the reaction Ru(C6H6)(chd)* → Ru(chd)* + C6H6* on Ru(10-15) precovered with 5.9 O per nm², 1.69 nm² cell, chd: 1,3-cyclohexadiene / harmonic transition-state theory on rev-vdW-DF2 (remark: this method missed its lab check on clean surfaces' barriers; the layer rearranges into a higher form than its reference, and a lower one may exist; the search may have missed a lower arrangement of the layer; may be too fast, as any rise to the separated fragments isn't counted) / log10 of the reaction probability per collision from the gas (300 °C, if the layer doesn't block it) 0.0